Calculated properties

SCAN run on CaCN2 in R-3m, +2.4% uniaxial strain along [11-20], other dimensions held finished: calculated lowest direct bandgap = 4.623 eV
DFT (LDA) run on paraguanajuatite (Bi2Se3) (remark: doubtful: the gap is so narrow that the bands may be crossed or inverted) finished: calculated lowest direct bandgap = 0.037 eV [experiment: band gap = 0.27 eV (tetradymite, 298 K)]
DFT-r2SCAN run on Sn2LaKO6 in I-42m, -2.25% biaxial strain in the (001) plane finished: calculated lowest direct bandgap = 2.686 eV
DFT-PBEsol run on double perovskite WFeBa2O6 in Fm-3m (remark: doubtful) finished: calculated lowest direct bandgap = 0.288 eV
DFT-PBEsol run on antifluorite Rb2S in Fm-3m finished: calculated lowest direct bandgap = 2.422 eV
DFT-r2SCAN run on GaSr3PO7 in P63mc, on the lattice of Ba3GaPO7 finished: calculated lowest direct bandgap = 3.370 eV
B3LYP run on GaBNP in P-6m2 finished: calculated lowest direct bandgap = 1.332 eV
GW (G0W0 from PBE) run on MoAsBr in R3m, at 1 GPa finished: calculated lowest direct bandgap = 1.153 eV